Calculated properties

With r2SCAN+rVV10 shifted to the HSE06 gap, we obtain for Fr₂RbScBr₆ (space group #225) a refractive index at long wavelengths of 1.74, an electronic permittivity of 3.03, a refractive index at 589 nm of 1.78, a Abbe number of 29, an onset of direct absorption at 1 per μm of 4.98 eV and a computed onset above band gap of 0.23 eV.
Calculations on LaAuAl₃ (space group #107) with r²SCAN yield an elastic constant (C11) of 156 GPa, an elastic constant (C12) of 44.7 GPa, an elastic constant (C13) of 69.0 GPa, an elastic constant (C33) of 150 GPa, an elastic constant (C44) of 62.6 GPa and an elastic constant (C66) of 55.2 GPa.
Calculations on Cs4AgBi (space group C2/c) with r²SCAN yield a mean Bader charge (Cs) of 0.64 e, a mean Bader charge (Ag) of -0.74 e and a mean Bader charge (Bi) of -1.83 e.
Calculations on Ra₃MnSn₂O₉ (space group #164) with r2SCAN+U shifted to the HSE06 gap yield a refractive index at long wavelengths of 2.32, an electronic permittivity of 5.40, a refractive index at 589 nm of 2.64, a birefringence at long wavelengths of 0.009, a birefringence at 589 nm of 0.057 and an onset of direct absorption at 1 per μm of 2.20 eV.
With r2SCAN+rVV10, we obtain for Ag2PbAuCl6 (space group P-1) a nearest neighbours (Au–Cl) of 2.43 Å, a nearest neighbours (Ag–Cl) of 2.54 Å and a nearest neighbours (Pb–Cl) of 2.84 Å.
Calculations on Y3CBiN (space group P-3m1) with r²SCAN yield a mean Bader basin volume (Y) of 15.1 Å³, a mean Bader basin volume (C) of 20.0 Å³, a mean Bader basin volume (Bi) of 37.3 Å³ and a mean Bader basin volume (N) of 17.4 Å³.
Calculations on Sc₆Ni₂Rh (space group #71) with r²SCAN yield a net magnetic moment of 0.00 μB per atom.
With r²SCAN, we obtain for ZrSnGe (space group #63) a field gradient Vzz (Zr) of 1.03 ×10²¹ V/m², a field gradient's asymmetry (Zr) of 0.73, a quadrupole coupling size (Zr) of 4.37 MHz, a highest NQR line (Zr) of 1.21 MHz, a field gradient Vzz (Sn) of -13.2 ×10²¹ V/m² and a field gradient's asymmetry (Sn) of 0.06.
With r²SCAN, we obtain for Mg₁₄ZnSn (space group #187) an interband ε2 (3 eV) of 3.6 and an interband ε2 (5 eV) of 0.70.
With r²SCAN, we obtain for TiPd₈Sb₂ (space group #71) a resistivity times mean free path along worst axis of 44.6 ×10⁻¹⁶ Ω m².
With r²SCAN, we obtain for HoFeGe₂ (space group #11) a bulk modulus of 95 GPa.
Calculations on Sc₄MoRu₅ (space group #123) with r²SCAN yield a states at the Fermi level per eV per atom of its element (Sc 3d) of 0.29, a states at the Fermi level per eV per atom of its element (Mo 4d) of 0.90 and a states at the Fermi level per eV per atom of its element (Ru 4d) of 0.46.
With r²SCAN, we obtain for Mg₂RhZn₆ (space group #136) a unscreened plasma energy of free electrons of 6.05 eV, a least unscreened plasma energy over polarisations of 5.77 eV, a lowest plasmon of 13.41 eV, a plasmonic quality −ε1/ε2 at 633 nm of 0.72, a sunlight absorbed by an opaque piece of 28 % and a daylight through a 10 nm film of 21 %.
Calculations on MgPd₃B (space group #127) with r²SCAN yield a volume of 14.2 Å³ per atom.
Calculations on Ba₂In₆Sn₃ (space group #189) with r²SCAN yield an electrons per atom (filled shells, Ba 5p) of 6.0, a band centre from the Fermi level (filled shells, Ba 5p) of -14.35 eV, an electrons per atom (filled shells, In 5s) of 1.3, a band centre from the Fermi level (filled shells, In 5s) of -5.23 eV, an electrons per atom (filled shells, In 5p) of 1.9 and a band centre from the Fermi level (filled shells, In 5p) of -3.50 eV.
With r2SCAN+rVV10, we obtain for Sr₄As₂O (space group #139) a bulk over shear modulus of 1.44, a longitudinal sound speed of 4.75 km/s, a transverse sound speed of 2.85 km/s, a mean sound speed of 3.15 km/s, a Debye temperature of 313 K and a minimum lattice thermal conductivity of 0.64 W/(m K).
With r²SCAN, we obtain for MgRh₆Zn₅ (space group #71) a volume of 13.5 Å³ per atom.
Calculations on NaLi₂CuS₂ (space group #72) with HSE yield a computed least direct gap of 3.53 eV and a computed band gap with spin-orbit coupling of 3.46 eV.
Calculations on CsBiMgBr6 (space group P312) with r2SCAN+rVV10 shifted to the HSE06 gap yield an onset of direct absorption at 1 per μm of 4.45 eV, a computed onset above band gap of 0.06 eV, an onset of direct absorption at 10 per μm of 4.50 eV, a direct absorption at 589 nm of 0.00 per μm and an efficiency of an ideal solar cell 0.5 μm thick by direct absorption of 0.0 %.
Calculations on Y₃Ir₂Ge₂ (space group #57) with r²SCAN yield a states at the Fermi level of 0.49 per eV per atom.
With r²SCAN, we obtain for HfIr₄Zn₂Sn (space group #123) a mean Bader basin volume (Hf) of 11.4 Å³, a mean Bader basin volume (Ir) of 19.2 Å³, a mean Bader basin volume (Zn) of 10.5 Å³ and a mean Bader basin volume (Sn) of 13.5 Å³.
Calculations on Cs₂MoI₂Cl₄ (space group #139) with r2SCAN+U+rVV10 yield a quadrupole coupling size (Mo) of 6.37 MHz, a highest NQR line (Mo) of 1.91 MHz, a field gradient Vzz (I) of 43.8 ×10²¹ V/m², a field gradient's asymmetry (I) of 0.00, a quadrupole coupling size (I) of 729 MHz and a highest NQR line (I) of 219 MHz.
With r2SCAN+rVV10, we obtain for FrKNaSb (space group P-3m1) a distance to the next valence band of 0.00 eV.
Calculations on BiRu2O7 (space group I212121) with r²SCAN yield a volume of 13.2 Å³ per atom.